compound, symmetry, case, functional, remark, electronic density of states near the Fermi level (within about 0.2 eV) [states/eV per atom]
metallic silver (Ag), -, "(0001)-cut slab, about 7 Å thick, with Au for the outermost Ag", WC, -, 0.304
SnSTe(001) slab, F-43m, 5.6 Å film, PBEsol, -, 0.381
TiTaC2, R-3m, "(11-20) surface, 9.3 Å film", PBEsol, -, 0.378
CdNa(010) slab, Pmmn, 13.1 Å film, PBEsol, doubtful, 0.294
ZrHfN2(001) slab, I4_1/amd, 6.8 Å film, PBE, -, 0.372
MoGeSi(001) slab, Cmcm, 4.6 Å film, PBE, -, 0.760
WGeSi, -, "(110)-cut slab, about 9 Å thick, with Ta for the outermost Ge", PBEsol, "doubtful: the k-mesh, or the interpolation on it, may be too coarse", 0.619
IrRu(11-20) slab, P-6m2, 6.8 Å film, PBE, -, 1.500
Ti5ZrN6(100) slab, C2/m, 6.4 Å film, vdW-DF-C09, -, 0.360
WC-type molybdenum mononitride(11-20) slab, P-6m2, 4.3 Å film, PBEsol, -, 0.746
Ni2GeSi(100) slab, P2_1, 9.1 Å film, PBE, -, 0.355
ZnLi2Si3, P3m1, -, optB86b-vdW, -, 0.198